Simulation summary

compound	space group	functional	result
Sc3Au4Zn2	Amm2	r2SCAN meta-GGA	ρ 10.58 g cm⁻³; E$_{compound}$ − E$_{competing}$ phases 11 meV per atom; cohesive energy E$_{c}$ 3.90 eV/atom; DOS(E$_{F}$) 0.69 per eV per atom
CaMnTc2O6	R3	r2SCAN+U	site magnetic moment (max.) 4.19 μ_B; saturation magnetic polarisation J$_{s}$ 0.51 T; energy of the lowest non-ferromagnetic order relative to the ferromagnetic state -182 meV per magnetic atom